First-principles data

- TaGeSi [P3212], (0001) surface, 11.1 Å film: PBEsol density of states within about 0.2 eV of the Fermi energy 0.680 states/eV per atom